amorphous Si3N4 functionalized with NH2 (4.3/nm²) and NH (4.3/nm²), etch step (*N)3SiF + HF(g) + HF(g) → (*N)2SiF2 + *NH + HF(g) (HF breaking the Si-N back bond, with a second HF as the proton's relay), at the Si that starts bonded to F at 1.61, N at 1.74, N at 1.74 and N at 1.75 Å, whose 1.74 Å bond breaks, 1.16 nm² cell / r²SCAN+rVV10 (remark: its edge-sharing tetrahedra may be unusually reactive; one patch of a glass that a learned potential made; one site of one small amorphous model; the surface is metastable, as it has a lower form) / new Si-F bond length in the product 1.59 Å / new N-H bond length in the product 1.02 Å